Computed values

- VWRh6 (space group P-6m2): DFT-r2SCAN formation energy per atom -0.4 eV/atom
- TiV2Pd (space group Ama2): DFT-r2SCAN formation energy per atom -0.2 eV/atom
- Ca3Zn2In (space group P4/mmm): DFT-r2SCAN formation energy per atom -0.4 eV/atom
- Ti3CrPd12 (space group P4/mmm): DFT-r2SCAN formation energy per atom -0.5 eV/atom
- Ag2Cr2GeS6 (space group C2/m): DFT-r2SCAN formation energy per atom -0.6 eV/atom
- La3Rh4Sn4 (space group Immm): DFT-r2SCAN formation energy per atom -0.8 eV/atom
- Sc5Co4Zn (space group P4/mmm): DFT-r2SCAN formation energy per atom -0.3 eV/atom
- ordered InTe0.75Se0.25 (space group Pmn2_1): r²SCAN+rVV10 formation energy per atom -0.3 eV/atom